DFT results

4H-SiC (space group P63mc), Si on C's site next to Si on C's site, in its lowest form at each charge
functional: DD-r2SCAN
remark: not checked against measurements
relaxation volume for q = +2, E_F at the VBM: 26.8 Å³
relaxation volume of the defect with charge +2, electron chemical potential at the CBM: 27.7 Å³
linear strain dependence of the formation energy under in-plane biaxial tension on (001), defect charge +2, Fermi level pinned at the valence band edge: -617 meV/%
lowest slope of formation energy vs. tensile strain among defect orientations, uniaxial stress along [100], charge +2, Fermi level at the valence band maximum: -357 meV/%
maximum strain derivative of the defect formation energy over orientations, uniaxial tension along [100], charge state +2, Fermi level at the VBM: -25 meV/%

alpha-quartz germanium(IV) oxide, complex of a vacancy on the Ge sublattice and interstitial H (V_{Ge}–H_{i}), charge 0, spin 1/2, about C1 symmetry, nucleus: Ge with 4 O at 1.73 to 1.78 Å, 1.78 Å from the atom with the most spin
functional: HSE06
remark: the isotropic part lacks core polarization
isotropic component of the germanium-73 hyperfine tensor: 24.4 MHz
uniaxial part (A∥ − A_iso)/2 of the Ge-73 hyperfine tensor: 0.48 MHz

[Au(CH2N5)(H2O)] = [Au(CH2N5)(OH)]⁻ + H⁺ in aqueous solution, ligand, in any protonation state: 5-aminotetrazolate
functional: LC-ωPBE-D3(BJ)/SMD//B3LYP-D4 with no outer waters and a literature proton hydration energy
remark: the same calculation in ωB97M-V/SMD missed its lab check; the method's mean absolute error on like measurements is 4.1 log units
acidity constant pK_a at 25 °C: 6.5

trinickel silicide (space group Pm-3m), vacancy-assisted Cr migration, Ni sublattice, paired with V_Ni, rich limits at the elemental references or the onset of spontaneous vacancy formation, other compounds not considered
functional: optB86b-vdW on r2SCAN geometries
remark: the same calculation in r2SCAN missed its lab check; an upper bound; diffusion in real samples may be far faster
Q with thermal equilibrium vacancies (Ni-rich limit): 2.48 eV
Q with thermal equilibrium vacancies (Si-rich limit): 1.88 eV

N3≡Ga• dangling bond near the Si3N4/GaN(1-100) interface, 0.6 angstroms inside the GaN from interface 1
functional: HISS
remark: one site in one model; the same calculation in HSE06 failed its lab check on Si and SiC
Fermi level position above the GaN VBM where the stable charge state changes between +1 and 0: 3.48 eV

HI* → H* + I* step on Si-terminated NbSi2(10-12) carrying a preadsorbed iodine density of 5.2 per nm², slab area 1.53 × 10⁻¹⁴ cm² per cell
functional: harmonic transition-state theory on rev-vdW-DF2
remark: this method missed its lab check on clean surfaces' barriers; the surface itself rearranges; any barrier to entering the layer is left out; the saddle is mainly another motion than the bond's breaking
log10 of the probability of reaction per impinging gas molecule at 300 °C, provided the layer does not block it: -0.1

anatase titanium(IV) oxide (space group I4_1/amd), Ti-site Y (Y_{Ti}), μ_tot(q = 0) = 1 μB, μ_tot(q = -1) = 0 μB
functional: r²SCAN
remark: the same atoms are lower as another defect; such energies were too low in their lab check
vertical emission energy for recombination of a conduction band electron with the defect in charge state 0: 0.97 eV

monoclinic hafnium(IV) oxide, complex of O-site S and Hf-site Y (S_{O}–Y_{Hf}), net charge -1, at the O lattice position having 3 Hf atoms 2.04 to 2.14 Å away
functional: r²SCAN
remark: such values missed their lab check
initial-state O 1s core-level binding-energy shift relative to the perfect crystal (single atom 3.9 Å from the defect center, lower value of the 2 inequivalent sites at that distance): -0.40 eV
initial-state O 1s core-level binding energy shift relative to the pristine crystal for an atom 3.9 Å from the defect center (higher value of 2 inequivalent site types at that distance): -0.18 eV